Calculated properties

BEEF-vdW (VASP) run on O/Nb(110) after exposure to 1.3 L of O2 at 350 K finished: adsorption energy of the last-adsorbed oxygen atoms = -4.54 eV, average oxygen chemisorption energy = -4.58 eV
HSE06 (VASP, on relaxed structures, mesh: 1, repeats: 2x2x1, spin orbit: False) run on As hopping along Si³⁺-O-Si⁴⁺ in amorphous SiO2 with an oxygen vacancy (across 1: Si-O-Si 115°) at -0.1% strain finished: formation energy referenced to the atom in crystalline Si = 2.51 eV
CCSD(T) (PySCF, basis: cc-pV(T+d)Z) run on pathway for CF2 insertion into the H3CH2Si-NH2 bond finished: insertion TS energy relative to isolated reactants = 12.91 kJ/mol
CCSD(T) at the basis limit run on the insertion of SiCl2 into H3Ge-Cl finished: entrance-channel well depth = 21.90 kJ/mol, insertion TS energy relative to isolated reactants = 39.04 kJ/mol, ΔE of reaction = -188.26 kJ/mol
HSE06 (our DFT code, on a learned potential's structure, coarse mesh) run on Cu Σ11(332) grain boundary with C at interstitial site 1 and O substituted at the loose site finished: average segregation energy per defect = -1.03 eV
LDA (SIESTA, on a learned potential's structure, single-ζ) run on Σ = 5 (100) twist boundary in copper with carbon occupying interstice 1 finished: RA product = 0.505 fΩ m²
r²SCAN (our DFT code, four layers) run on O/Tc(1 ML)/Pt(111) (ε = -3%) finished: oxygen adsorption energy (θ = 1/4 ML) = -3.67 eV, surface-normal vibrational wavenumber of O at 1/4 ML = 513 cm^-1
HSE06 + SOC run on P-on-Si substitution with 3 Ni and 4 Si neighbours in the film of the a-Ni0.50Si0.50-on-Si contact (site 1, sample 2) finished: segregation energy relative to the bulk = -0.35 eV, change in electron Schottky barrier height = -0.101 eV
r²SCAN (our DFT code, on a learned potential's structure, mesh ang: 32) run on Σ5(310) GB in Cu with interstitial S at site 1 finished: average segregation energy per defect = -0.73 eV
RPA (VASP, free layers: 2, k points: 12, layers: 4) run on atomic oxygen on a Pt monolayer on Cu/Pt(111) at a strain of -1% finished: oxygen adsorption energy (θ = 1/4 ML) = -0.56 eV, differential O adsorption energy from 1/4 to 1/2 ML = -0.09 eV
HSE06 + SOC run on S for Si in the film (site 24, with 7 Ti and 2 Si as neighbours) at a contact of amorphous Ti0.50Si0.50 on Si, wide sample 6 finished: segregation energy relative to the bulk = -2.24 eV, change in electron Schottky barrier height = -0.025 eV
r²SCAN (CP2K, on a learned potential's structure, mesh ang: 28, transmission mesh ang: 130) run on Σ5(310) copper grain boundary with the atom at its most open site removed finished: RA product = 0.355 fΩ m²
r2SCAN run on Σ11(113) grain boundary in Mo with S at interstitial site 3 and a vacancy at the most open host site finished: average segregation energy per defect = -0.77 eV, grain boundary expansion = 1.32 Å
LDA (CP2K, unrelaxed, basis: double-ζ polarised, grid ry: 600, mesh ang: 28, transmission mesh ang: 130) run on clean Σ5(210) Mo GB finished: RA product = 0.852 fΩ m²
r2SCAN run on P for Si in plane 5 (site 8, with 4 Si as neighbours) at a contact of amorphous Ti0.50Si0.50 on Si, wide sample 1 finished: volume change on adding the dopant = -3.51 Å^3, residual energy after dopant removal = 0.00041 eV, magnitude of the residual volume change after removing the dopant = 0.17 Å^3
kinetic Monte Carlo on BEEF-vdW (VASP) run on oxygen on Co(0001), after 1.4 L of O2 at 350 K finished: O coverage = 0.27 ML